First-principles data

We ran rev-vdW-DF2//r2SCAN+rVV10 on the etch step (*Ge)2(*GeH)Ge(SH) + HF(g) + HF(g) → (*Ge)2(*GeH)GeF + HF(g) + H2S(g) (HF replacing SH, with a second HF as the proton's relay) on Ge(100)-(2×1), with one SH and one H on each dimer, and every SH on the same side of the row (at a site where one Ge atom starts bonded to S at 2.26, Ge at 2.45, Ge at 2.46, Ge at 2.50 Å, 1.28 nm² cell) (remark: r2SCAN+rVV10 missed its lab check on barriers) and found that its barrier height measured from the adsorbed state is 0.70 eV, its ΔETS (relative to the separated reactants) is -0.12 eV, its reverse activation barrier relative to the adsorbed products is 0.40 eV and its max_(i<j) (Ej − Ei) along the reaction path, including desorption is 0.98 eV.
When the aqueous cleavage of the Si-Si bond of Si(SiH3)(CH3)(OH)-SiH3 (a cluster model of silicon with carbon) by OH⁻ (3 further explicit waters, etchant at 1 mol/L, associative path) is calculated with ωB97M-V/C-PCM//B3LYP-D4 (remark: this method missed its lab check), the Gibbs free energy of association of the separated reactants into the reactant complex at 25 °C is -10.9 kJ/mol, the first transition-state free energy with respect to infinitely separated reactants (silicon–oxygen bond formation and hydrogen transfer, 25 °C) is 41.9 kJ/mol, the G_rel of the 1st intermediate (adduct, T = 25 °C, referenced to separated reactants) is 27.6 kJ/mol, the ΔG(separated reactants → TS2) for Si–Si bond cleavage at 25 °C is 39.7 kJ/mol, the relative Gibbs energy ΔG of INT2 (bond cleaved, incoming group bound to the central atom, 25 °C, separated reactants as zero) is -21.3 kJ/mol and the ΔG‡ for H transfer via TS3 measured from the separated reactants at 25 °C is -11.4 kJ/mol.
When diffusion of interstitial O in Ta2N [P-31m] (in the fastest direction, within the (001) plane) is calculated with r2SCAN + harmonic transition-state theory (remark: not checked against measurements), the log10 diffusivity (m²/s, T = 100 °C) is -23.3, the log10 diffusivity (m²/s, T = 400 °C) is -15.9, the log10 diffusivity (m²/s, T = 800 °C) is -12.4, the Arrhenius activation energy Ea of diffusion at 400 °C is 1.24 eV and the log₁₀ of the diffusivity prefactor in m²/s at 400 °C is -6.6.
When the first transition state in the aqueous cleavage of the Ge-Si bond of Ge(SiH3)F2-SiH3 (a cluster model of SiGe) by water (3 further explicit waters, in pure water, direct path with no adduct; at this point: Ge-O forms, Ge-Si breaks and H transfer) is calculated with ωB97M-V/SMD//B3LYP-D4, the Ge-Si Wiberg bond order (bond to the leaving group) is 0.07, the charge of the central Ge in Knizia's intrinsic atomic orbital scheme is 1.40 e, the IAO-derived partial atomic charge on the Si being displaced is -0.25 e and the WBI of the forming Ge–O bond is 0.77.
When an O atom (bonded to 1 In, 1 Ga and 1 Zn at 1.82 to 2.12 Å) in InGaZnO4 in the amorphous state (defect-free, quenched sample 8) is calculated with r²SCAN (remark: such values missed their lab check; a learned potential made the glass), the nuclear quadrupole coupling constant C_Q of ¹⁷O is 4.51 MHz and the ηQ is 0.66.
When wurtzite AlN co-doped with Mg (8.33% of cation sites) and Ti (8.33% of cation sites) (stress-free, one quasi-random Al40Mg4Ti4N48 cell, uniform polarization reversal through the layered hexagonal structure) is calculated with r2SCAN+rVV10 (remark: this method missed its lab check; real films switch at far lower fields), the forward intrinsic coercive field (maximum-slope estimate from the switching path) is 21.8 MV/cm and the homogeneous-switching coercive field from the path's steepest slope, backward is 20.6 MV/cm.
When vacant O site near the boundary between non-crystalline HfO2 and non-crystalline SiO2 (model 2) (1.0 Å into the amorphous HfO2 from interface 1, total charge +1, reaction: H in the O vacancy → the vacancy + H on a nearby anion) is calculated with r2SCAN + transition-state theory with a kT/h prefactor (remark: one path at one site in one model; not checked against measurements), the log10(kf/s⁻¹) with zero-point energy correction at 125 °C is -18.2 and the log10(kf/s⁻¹) with zero-point energy correction at 400 °C is -5.3.
When a gas-phase ligand-exchange intermediate (reactants InF3 + AlCl3, products InClF2 + AlCl2F) (singlet, with both the old and the new bonds) is calculated with ωB97M-V//ωB97X-D3(BJ) (remark: not checked against measurements), the relative enthalpy ΔH at 298 K (isolated reactants taken as zero) is -209.2 kJ/mol.
We ran r2SCAN+rVV10 on a free-standing (100) film of 12 cation layers cut from tetragonal (P42/nmc) ZrO2 (indexed on a 3.6 × 3.6 × 5.2 Å cell, bare) (remark: not checked against measurements; the k-mesh can miss a band edge) and found that its average bulk-based EA of the two surfaces is 1.62 eV.
When polar orthorhombic (Pca21) ZrO2 with Mn on 6.25% of the cation sites and compensating vacancies on 3.12% of the O sites (stress-free, one quasi-random Zr30Mn2O62 cell, uniform polarization reversal with oxygen crossing the cation planes, through Pbcm) is calculated with r2SCAN+rVV10 (remark: not checked against measurements), the polarization switching barrier is 121.4 meV per formula unit, the energy difference between the reversed and initial states at fixed dopant positions is 0.1 meV per formula unit and the half of the polarisation reversal 2P_s along the c-axis is 63.8 μC/cm².
When the gas-phase ligand exchange HfCl4 + AlH(CH3)2 → HfHCl3 + Al(CH3)2Cl is calculated with r2SCAN-D4//ωB97X-D3(BJ) (remark: not checked against measurements), the ΔHr(T = 298 K) is 28.6 kJ/mol.
We ran harmonic transition-state theory on r2SCAN+rVV10//rev-vdW-DF2 on the reaction MoOCl4* + H* → MoOCl3* + HCl* on Si-terminated tetragonal MoSi2(112) (remark: the same calculation in rev-vdW-DF2 missed its lab check on barriers; the surface itself rearranges; further bonds break past the saddle) and found that its log10 k_fwd (s⁻¹ per site, unit coverages) at 200 °C is -8.6, its log10 k_fwd (s⁻¹ per site, unit coverages) at 300 °C is -4.7, its log10 k_fwd (s⁻¹ per site, unit coverages) at 400 °C is -1.9 and its log10 of the backward rate constant in site⁻¹ s⁻¹ at 300 °C and unit coverages is -1.9.
When an Al dopant on a Si site (Al_Si) in 4H-SiC (on the hexagonal site of Si, net spin 1 μB at charge 0 and 0 μB at charge -1) is calculated with DD-r2SCAN, the trap level Et − Ev (0/-) is 0.25 eV and the trap depth Ec − Et (0/-) is 3.25 eV. In experiments on SiC (4H, P63mc), the defect level above the valence band is 0.2 eV (for Al, acceptor) and the defect level above the valence band is 197.9 meV (for Al, acceptor, hexagonal Si site, relies on gap of 3287 meV).
We ran HSE06 ΔSCF on r2SCAN+rVV10 geometries on an N atom (in C4H11NSi; bonded to 2 C and Si; accepting an H bond from O) of the adsorbed product of the step O-SiMe2(NMe2)* + H → O-SiMe2(NMeCH2)* + H2 (earlier: SiMe2(NMe2)2 binds at O-H and loses NMe2 as HNMe2) on α-cristobalite SiO2(101) surface with 4.9 single silanol groups per nm² (coverage 0.61 per nm²) (remark: not checked against measurements; the product may have lower forms) and found that its N 1s core-level binding energy minus that of N bonded to 2 C and one Si in SiMe2(NMe2)2(g) is 1.14 eV.
We ran ωB97M-V//ωB97X-D3(BJ) on gaseous Cu(OH)2 (name: dihydroxocopper) and found that its anion energy change on optimisation from the neutral molecule's geometry is -0.15 eV.
When the aqueous equilibrium [B(OH)4]⁻ + C4H6O6 ⇌ [B(C4H4O6)(OH)2]⁻ + 2 H2O (ligand, in any protonation state: L-tartrate) is calculated with PBE0-D3(BJ)/SMD//B3LYP-D4 with 12 explicit outer waters (remark: not checked against measurements, and ωB97M-V/SMD's mean absolute error on binding constants is 1.8 log units), the decimal logarithm of the equilibrium constant K at 25 °C is 8.0.
When thermal ALD of NiSi2 on Si-terminated NiSi2(111) from Ni(dmap)2, then SiH2Cl2 (doses: 10 Pa for 2 s then 100 Pa for 10 s, with 5 s purges, dmap: 1-dimethylamino-2-propoxide) is calculated with a mean-field microkinetic model on RPBE//rev-vdW-DF2 (worse than guessing on published processes) (remark: this model missed its lab check; growth from the precursor alone may be false; the model has no sink for the precursor's carbon, so any that stays limits growth; some by-products' volatility is assumed; saturation is unsure, as dense layers rebuild the surface; no growth of NiSi2; that may be false, as this functional puts deposition too far uphill), the net growth per cycle (GPC) of Ni at 400 °C is 0.00 atoms/nm² and the net growth per cycle (GPC) of Si at 400 °C is 0.00 atoms/nm².
When one CH4 molecule in organosilicate glass (SiCOH) with CH2 as a quarter of its bridges (modelled as Si32C16O48H32) (at one cell's lowest site, centred 3.17 Å from the nearest atom of the undisturbed glass, closest contact H to H 2.69 Å, at rest) is calculated with r2SCAN+rVV10 (remark: the glass is a bond-switching model), the ω_harm of the guest (7th highest mode, fixed host) is 1320 cm-1, the ω_harm of the guest (8th highest mode, fixed host) is 1310 cm-1, the ω_harm of the guest (9th highest mode, fixed host) is 1300 cm-1, the ω_harm of the guest (10th highest mode, fixed host) is 170 cm-1, the ω_harm of the guest (11th highest mode, fixed host) is 150 cm-1 and the ω_harm of the guest (12th highest mode, fixed host) is 120 cm-1.
When the gas-phase dissociative electron attachment e⁻ + AlMe2(OtBu) → AlMe(OtBu)⁻ + CH3 is calculated with ωB97M-V//ωB97X-D3(BJ) (remark: not checked against measurements), the 0 K thermochemical threshold energy is 2.51 eV.
We ran r2SCAN + T-matrix and Boltzmann transport on W on C's site in C [Fd-3m] (neutral, 2 unpaired electrons, 1e20 defects/cm³) (remark: this method missed its lab check; leaves out scattering by the defect's spin or reorientation) and found that its relative decrease in lattice thermal conductivity κL at room temperature is 83 % and its excess thermal resistivity at room temperature is 2.1 m K/kW.
We ran r2SCAN+rVV10 on Ba-substituted polar orthorhombic ZrO2 with Ba on 3.12% of cation sites and 1.56% of the O sites vacant to compensate it ((111) film at 0% biaxial strain, one quasi-random Zr31BaO63 cell, lowest unconstrained path found for polarization reversal in 32 formula units) (remark: not checked against measurements) and found that its polarization switching barrier is 46.0 meV per formula unit.
We ran HSE06-D3//r2SCAN+rVV10 on Ti(NMe2)4 adsorbed on Si(111), with one H on each top Si atom (coverage 0.87 per nm², intact) (remark: not checked against measurements) and found that its E_slab+ads − E_slab − E_ads,free is -0.68 eV.
We ran HSE06-D3(BJ)//r2SCAN+rVV10 on the reaction SiHCl3(g) → SiHCl2* + Cl* (dissociative adsorption) at the two atoms of one dimer (bare Si and bare Si) on otherwise hydrogen-terminated silicon (001)-(2×1) with one tin atom in the nearest equivalent top site not bonded to the reaction site (2.36 nm² cell) (remark: r2SCAN+rVV10 missed its lab check on barriers) and found that its ΔE‡ (from the adsorbed state) is 0.12 eV, its energy of the transition state above the separated reactants is -0.42 eV, its reverse activation energy is 2.24 eV and its Ea,overall (largest energy increase from any state to a later one) is 0.12 eV.
When the reaction Si-O + H2O → Si-OH + H-O of one molecule with one Si-O bond in methyl-terminated OSG (SiCOH) with Me/Si ≈ 0.67 (Si27C18O45H54 cell) (at one 1.61 Å bond picked for a low transition state, with the attacked Si bonded to 4 O, and the leaving O to 2 Si at an angle of 133° to the bond) is calculated with transition-state theory on r2SCAN+rVV10 (remark: not checked against measurements; the glass is a bond-switching model; no tunnelling or back reaction), the log10(A/s⁻¹) at 25 °C (ZPE term included in A) is 13.4, the lg k at 400 °C (rate constant k in s⁻¹, reactant molecule already beside the bond) is 3.8, the decadic logarithm of the rate in s⁻¹, normalised per bond, with the dissolved molecules in equilibrium with 1 bar of gas at 400 °C is -1.9, the log10(A/s⁻¹) at 400 °C (ZPE term included in A) is 12.4, the lg k at 900 °C (rate constant k in s⁻¹, reactant molecule already beside the bond) is 7.2 and the decadic logarithm of the rate in s⁻¹, normalised per bond, with the dissolved molecules in equilibrium with 1 bar of gas at 900 °C is 1.1.